DFT results

Task: estimate the LDA result for trigonal RePtS3Se (space group P3m1) (fixed TaPtS3Se cell).
Answer: density of states within about 0.2 eV of the Fermi energy 0.721 states/eV per atom, spin polarisation near the Fermi level 29.30 % and highest spin moment of any atom 0.535 μB